Computed values

PBEsol run on InCd4Ba2Si3 in P-4m2 finished: N(E) within ~0.2 eV of EF = 0.296 states/eV per atom
LDA run on PtCoRhV in Pmmm finished: magnetization M = 0.00 Bohr magnetons per atom
PBEsol run on LiAgCrO4 in I-4, +2.4% uniaxial strain along [001] finished: median ħω of optical transitions = 4.182 eV, strain energy per atom = 0.592 meV per atom, axial stress under uniaxial loading (tensile positive) = 0.591 GPa
HSE06 run on InPd6Mg in P4/mmm (remark: doubtful: the k-mesh, or the interpolation on it, may be too coarse) finished: N(E) within ~0.2 eV of EF = 0.617 states/eV per atom, shear modulus (VRH average) = 22.59 GPa, modulus of elasticity (Hill average) = 64.33 GPa, elastic stiffness constant C11 = 151.2 GPa, elastic stiffness constant C12 = 149.4 GPa, elastic stiffness constant C13 = 128.9 GPa